Simulation summary

Formula	Space group	Case	Functional	Remark	Result
rhombohedral ordered In0.4Ga0.6P0.8Sb0.2	R3m	(0001) biaxial strain, ε = +1.6%	r²SCAN	-	lowest optical phonon frequency at Γ (imaginary shown as negative) 40.02 cm-1
tetragonal Rh2MnAl	P4/mmm	-	HSE06	-	mean density of states in a window of roughly ±0.2 eV centred on E_F 0.233 states/eV per atom; spin polarization near the Fermi level 0.00 %; highest spin magnetic moment among all atomic sites 4.242 μ_B
cubic Zr6InSi	Pm-3	-	PBEsol	without LO-TO splitting	ω_max(Γ) 236 cm-1
Be3Zn2SeTe4	R3m	-0.75% uniaxial strain along [11-20]	PBEsol	-	c 49.48 angstrom; volumetric mass density 5.364 g/cm3; average nearest-neighbor distance 2.402 angstrom; shortest Zn–X distance (X in the first shell) 2.458 angstrom; longest center-to-vertex distance in the Zn coordination polyhedron 2.621 angstrom; average transverse strain 0.181 %
rhombohedral CaIn2PbI6	R3	-	AK13	-	electron effective mass m* 1.42 m0
orthorhombic SnO (tin monoxide)	Pmn21	[100], [010] shear strain component = +0.75%	r2SCAN+rVV10	-	lowest optical phonon frequency at Γ (imaginary shown as negative) 103.1 cm-1
TlS3Cl	R3m	-	PBEsol	-	lowest optical phonon frequency at Γ (imaginary shown as negative) -85.23 cm-1; mean electronic dielectric constant ε_∞ 5.528; long-wavelength index of refraction (isotropic average) 2.351
In4AuSb5	Imm2	on the lattice of In4GaSb5	SCAN+rVV10	-	mean density of states in a window of roughly ±0.2 eV centred on E_F 0.464 states/eV per atom
tetragonal AgFeSe2	I-42d	keeping the AgFeS2 lattice	r²SCAN	-	lowest optical phonon frequency at Γ (imaginary shown as negative) -42.59 cm-1
rhombohedral tungsten disulfide	-	[1-100], [11-20] shear strain component = +4.5%	GFN1-xTB (tight binding)	-	lowest optical phonon frequency at Γ (imaginary shown as negative) 303.4 cm-1
monoclinic LaInSe2	P21/m	-	N12	-	theoretical E_gap 1.0 eV
rhombohedral ordered Mg0.5Cd0.5O	R-3m	(0001) biaxial strain, ε = +1%	LDA	-	atomic volume 11 Å³ per atom
CuCoP	P4/nmm	-	r²SCAN	-	theoretical E_gap 0.0 eV
tetragonal ordered MgSe0.5Te0.5	I-42d	-	LDA	-	formation energy per atom -1.0 eV per atom
RbKCd2As2	P-3m1	-	PET-OMAD-S (machine-learned potential)	-	shear modulus (VRH average) 17.96 GPa; Young's modulus (Voigt–Reuss–Hill average) 44.37 GPa; elastic stiffness coefficient c11 83.91 GPa; elastic stiffness coefficient c12 32.57 GPa; elastic stiffness coefficient c13 9.01 GPa; elastic stiffness coefficient c33 28.16 GPa
BaAg2SiS3Se	P1	-	PBEsol	-	theoretical direct band gap 0.898 eV